[r²SCAN+rVV10] CrAlGeSe5 (space group P-1, triclinic): formation enthalpy = -0.55 eV/atom
[r²SCAN+rVV10] InCu3O3 (space group P-1, triclinic): formation enthalpy = -0.93 eV/atom
[DFT-r2SCAN] ZnAgCoMoVSi (space group P-1, triclinic): formation enthalpy = -0.22 eV/atom
[r²SCAN+U] nickelic oxide (space group R-3c, rhombohedral): formation enthalpy = -0.94 eV/atom; vs observed: Ni2O3 (phase not stated): formation enthalpy -489.5 kJ/mol
[DFT-r2SCAN] InVO4 (space group P3121): formation enthalpy = -2.15 eV/atom
[r²SCAN+rVV10] sulphur monoxide (space group P31, trigonal): formation enthalpy = -0.77 eV/atom
[DFT-r2SCAN] silicon oxide phosphate (space group R-3, rhombohedral): formation enthalpy = -2.60 eV/atom
[r²SCAN+U] Ga2MnSrO6 (space group C2/c, monoclinic): formation enthalpy = -2.35 eV/atom
[r²SCAN+rVV10] CuHfSnO5 (space group Cc): formation enthalpy = -2.23 eV/atom
[r²SCAN+rVV10] AlIn2As3 (space group Cmc21, orthorhombic): formation enthalpy = -0.44 eV/atom
[DFT-r2SCAN] Rh6MgCu7O14 (space group P-1, triclinic): formation enthalpy = -0.96 eV/atom
[DFT-r2SCAN] AlSi (space group P2/m): formation enthalpy = 0.10 eV/atom